Within PBEsol, Cu₃LiNi₈ (space group P3̄m1) is found to have a V/N of 10.6 Å³/atom.

Within r2SCAN, Bi₂OSe₂ (space group Cmc2₁) is found to have a V/N of 25.1 Å³/atom.